Calculated properties

Calculations on orthorhombic ScMg2In (#63) with r2SCAN yield an interband ε2 at 3 eV of 12 and an interband ε2 at 5 eV of 5.9.

Calculations on orthorhombic Ca2PdGe3 (#69) with r2SCAN yield an interband ε2 at 3 eV of 12 and an interband ε2 at 5 eV of 6.4.

Calculations on hexagonal La2NiSi3 (#191) with r2SCAN yield an interband ε2 at 0.5 eV of 20, an interband ε2 at 0.75 eV of 19, an interband ε2 at 1 eV of 18, an interband ε2 at 1.25 eV of 19, an interband ε2 at 1.5 eV of 26 and an interband ε2 at 2 eV of 17.

With r2SCAN+rVV10, we obtain for Y6BiP2Se3 (C2/m) an interband ε2 at 3 eV of 6.4 and an interband ε2 at 5 eV of 8.4.

With r2SCAN, we obtain for LaPt2O4 (I41/a) an interband ε2 at 3 eV of 1.1 and an interband ε2 at 5 eV of 2.8.

With r2SCAN, we obtain for Cu3SbS4 (P-43m) an interband ε2 at 3 eV of 6.8 and an interband ε2 at 5 eV of 7.5.

With r2SCAN, we obtain for orthorhombic LiSmSn2 (#63) an interband ε2 at 0.5 eV of 52, an interband ε2 at 0.75 eV of 35, an interband ε2 at 1 eV of 30, an interband ε2 at 1.25 eV of 29, an interband ε2 at 1.5 eV of 24 and an interband ε2 at 2 eV of 19.

With r2SCAN, we obtain for orthorhombic ScZrCu (#69) an interband ε2 at 3 eV of 12 and an interband ε2 at 5 eV of 7.0.

Calculations on Hf5Al3C (P63/mcm) with r2SCAN yield an interband ε2 at 3 eV of 11 and an interband ε2 at 5 eV of 7.2.

Calculations on monoclinic Sr2PdIn2 (#12) with r2SCAN yield an interband ε2 at 0.5 eV of 67, an interband ε2 at 0.75 eV of 41, an interband ε2 at 1 eV of 31, an interband ε2 at 1.25 eV of 21, an interband ε2 at 1.5 eV of 18 and an interband ε2 at 2 eV of 13.

Calculations on tetragonal Na2MgCrH6 (#123) with r2SCAN yield an interband ε2 at 0.5 eV of 3.4, an interband ε2 at 0.75 eV of 1.6, an interband ε2 at 1 eV of 1.4, an interband ε2 at 1.25 eV of 1.0, an interband ε2 at 1.5 eV of 0.92 and an interband ε2 at 2 eV of 0.41.

With r2SCAN, we obtain for monoclinic Ag2F5 (#15) an interband ε2 at 3 eV of 2.6 and an interband ε2 at 5 eV of 1.3.